- Ge(100) (2×1) surface with two H per dimer, one on each dimer atom, reaction Ge-H* + AlCl3 → Ge-Cl* + AlHCl2 (ligand's swap with surface hydrogen), A = 1.28 nm² per surface cell: HSE06-D3(BJ)//r2SCAN+rVV10 (remark: not checked against measurements) adsorption energy prior to reaction, negative for binding -1.05 eV, reaction energy ΔE, separated reactants → separated products 0.65 eV, E_rxn with the gaseous product still adsorbed, relative to the separated reactants -0.59 eV, energy needed to release the adsorbed product into the gas phase 1.24 eV
- β-ZrF₄ (100) surface, ligand transfer F* + SiBr4 → Br* + SiFBr3, which hands Br to a top Zr atom (originally bonded to 6 F), surface area of 1.54 nm² per cell: r2SCAN+rVV10 (remark: not checked against measurements) pre-reaction adsorption energy, negative for a bound state -0.58 eV, energy change from the separated reactants to the products as adsorbed, desorption not included -0.72 eV, ΔE (separated reactants → separated products, most stable surface structure found) -0.31 eV